[PbF<sub>2</sub>(OH)]− in water, trigonal pyramidal, spin multiplicity 1 by B3LYP-D4/C-PCM with 12 explicit outer waters => Pb–F bond length (avg.) 2.312 Å, mean Pb–O(hydroxido) bond length 2.252 Å, n<sub>HB</sub> donated to outer-shell waters 1, number of solute–outer water hydrogen bonds with the solute as acceptor 7